At the binary-encounter-Bethe (BEB) theory on Hartree-Fock orbitals with an ωB97M-V threshold level, gaseous Si(OMe)2 (name: dimethoxosilicon) (remark: not checked against measurements) shows a σ_ion (total, electron impact, 70 eV) of 11.2 Å², a σ_ion (total, electron impact, 100 eV) of 11.1 Å², a σ_ion (total, electron impact, 200 eV) of 9.03 Å², a σ_ion (total, electron impact, 500 eV) of 5.40 Å² and a σ_ion (total, electron impact, 1000 eV) of 3.30 Å².
According to transition-state theory with Eckart tunneling on ωB97M-V//ωB97X-D3(BJ), the abstraction reaction WCl5 + CH3 → WCl4 + CH3Cl in the gas phase (remark: not checked against measurements; strong spin-orbit coupling is left out) has a log10(k_∞/k_coll) at 100 °C of -4.9, a log10(k_∞/k_coll) at 200 °C of -4.5, a log10(k_∞/k_coll) at 300 °C of -4.2 and a log10(k_∞/k_coll) at 400 °C of -4.0.